Simulation summary

With DFT-r2SCAN, we obtain for Lu4Sb2BiAs (R-3m) (1/1 SL) an energy of formation of -1.25 eV per atom. Calculations on Cr2TiTe2Se2 (P21/m) (2/2 SL) with PET-OMat-S (machine-learned potential) yield an energy of formation of -0.51 eV per atom. Calculations on Fe2RuRhPt2 (P4mm) (2/2 SL) with DFT-PBEsol yield an energy of formation of -0.05 eV per atom. With DFT-HSE06, we obtain for VMo2 (P-3m1) an energy of formation of -0.13 eV per atom. Calculations on MnFe2Ge (P4/mmm) with DFT-r2SCAN yield an energy of formation of -0.10 eV per atom. With DFT-PBEsol, we obtain for HfZrNi2Si2Ge2 (Pmm2) (1 + 1 superlattice) an energy of formation of -0.67 eV per atom. Calculations on BiSbNb2O8 (Cm) (1/1 SL) with SevenNet-l3i5 (machine-learned potential) yield an energy of formation of -2.02 eV per atom. With PET-OMat-S (machine-learned potential), we obtain for TiNbPt2Si2 (Pmc21) (1/1 SL) an energy of formation of -0.92 eV per atom.